Computed values

Task: estimate the PBEsol result for a neutral interstitial C atom in Rh6WMg (P4/mmm) (32-atom cell, from the pure elements).
Answer: E_form -0.43 eV

Q: What does rev-vdW-DF2 give for Ga2Ni5Sb (I4/mmm) (remark: doubtful: the average over energy may be far from the value at the Fermi level itself, and can even change the other way)?
A: The density of states within about 0.2 eV of the Fermi energy is 0.539 states/eV per atom.

Q: What does PBEsol give for B2 InLa?
A: The density of states within about 0.4 eV of the Fermi energy is 0.756 states/eV per atom.

Q: What does vdW-DF2 give for a neutral Mn-on-Ni antisite defect (next to 4 Fe and 8 Ni) in Ni12PtFe2Mn (I4/mmm) (32-atom cell)?
A: The density of states within about 0.4 eV of the Fermi energy is 1.138 states/eV per atom, the spin polarisation in the vicinity of the Fermi level is -25.07 %, the M_tot per cell is 33.89 μB and the maximum site-projected spin moment is 3.356 μB.